Crystal & Symmetry & Theory & Calculated VBM–CBM gap [eV] \\
\hline
InNbF6 & R-3 & HSE06 & 3.81 \\